Compound & Space group & System & Functional & Remark & Maximum zone-center phonon frequency (no LO-TO splitting) [1/cm] \\
\hline
MgIrSn2 & Cmcm & - & PET-OMat-S (machine-learned potential) & without LO-TO splitting & 217 \\
rhombohedral C$_{4}$MgN$_{8}$Sn$_{3}$ & R$\bar{3}$m, no. 166 & - & PBEsol & without LO-TO splitting & 1941 \\
MgNi4Zn3 & P4/mmm & - & MACE-MPA-0 (machine-learned potential) & without LO-TO splitting & 305 \\
orthorhombic Al$_{2}$As$_{2}$GaP & Imm2, no. 44 & biaxially strained by -3% in the (100) plane & PBEsol & without LO-TO splitting & 454 \\